Simulation summary

When Ca6Au3Ge5 (No. 8) is calculated with r2SCAN meta-GGA, the computed bandgap energy is 0.00 eV.